DFT results

We ran ωB97X-D3(BJ) on gaseous SiCl3(dmae) (name: trichloro(2-dimethylaminoethoxy)silane) and found that its largest angle subtended at Si by Cl and N is 172 degrees, its smallest angle subtended at silicon by its chlorine and oxygen neighbours is 105 degrees, its largest angle subtended at Si by Cl and O is 115 degrees and its ∠N–Si–O is 68 degrees.
We ran ωB97X-D3(BJ) on gaseous SiCl3(NiPr2) (name: trichloro(diisopropylamino)silane) and found that its largest angle subtended at Si by Cl and N is 114 degrees.
We ran ωB97X-D3(BJ) on gaseous SiCl3(NMe2) (name: trichloro(dimethylamino)silane) and found that its largest angle subtended at Si by Cl and N is 114 degrees.